GaSe(0001) [P6_3/mmc] on tetragonal ScPO4(100) by r²SCAN+rVV10 → work of separation 0.260 J/m², shortest distance across 3.15 Å, interface dipole -0.0362 eV
amorphous Al0.9Sc0.1O1.5/4H-SiC stack by DFT (r2SCAN) (remark: a learned potential made the glass) → insulator density 2.88 g/cm³, insulator's optical permittivity 2.71
Fm-3m Pt(111) on Cc Cu2SiS3(010) by r²SCAN+rVV10 with HSE06 band edges (remark: this method failed a lab check: a barrier's change between two metals on one substrate) → electron barrier 1.42 eV, hole barrier 1.09 eV
R-3m B13C2(01-12) on F-43m ZnS(110) by r²SCAN+rVV10 → shortest distance across 1.92 Å, interface dipole -0.0429 eV
cubic InSb(110) on cubic CsPbBr3(110) by r²SCAN+rVV10 → work of separation 0.369 J/m², shortest distance across 2.81 Å, interface dipole 0.272 eV
orthorhombic Ag3Sn(100) on body-centered cubic W(110) by r²SCAN+rVV10 → work of separation 3.23 J/m², shortest distance across 2.77 Å, contact potential -0.418 eV
orthorhombic perovskite BaPbO3(001) on cubic BaSnO3(110) by r²SCAN+rVV10 → work of separation 2.91 J/m², shortest distance across 2.05 Å, interface dipole 0.0409 eV
hexagonal Si3N4(10-10) on monoclinic Ba2Bi2O5(100) by r²SCAN+rVV10 → work of separation 1.85 J/m², shortest distance across 1.60 Å, interface dipole 2.56 eV
RbOCN in Ima2 by DFT (r2SCAN) → shear modulus 11 GPa, Young's modulus 29 GPa
bilayer CdI2O6 by r²SCAN+rVV10 → work of separation 0.897 J/m², shear stiffness 42.9 GPa/nm, gap between the layers' outermost nuclei 1.39 Å
Fm-3m VN(100) on Cmcm Hf3AlN(021) by r²SCAN+rVV10 → work of separation 3.69 J/m², shortest distance across 1.97 Å, contact potential -0.668 eV
β-Ta2N(10-10) on hexagonal PtSn(10-10) by r²SCAN+rVV10 → work of separation 2.58 J/m², shortest distance across 2.26 Å, contact potential -0.360 eV
film of Au(111) on Y2Si2O7(110) by r²SCAN+rVV10 with HSE06 band edges → electron barrier 3.51 eV
rhombohedral IrF3(10-11) on NaCl-type KI(100) by r²SCAN+rVV10 → work of separation 1.20 J/m², shortest distance across 2.44 Å, interface dipole 1.57 eV
palmierite-type Ba3V2O8(0001) covered by hexagonal MoSe2(0001) by r²SCAN+rVV10 with HSE06 band edges → valence offset (film less substrate) 0.486 eV, conduction offset (film less substrate) -3.45 eV
amorphous Al2O3 with a Re3Zr metal gate by DFT (r2SCAN) (remark: a learned potential made the glass) → work function of the parted electrode 3.55 eV, unrelaxed work of separation 2.88 J/m²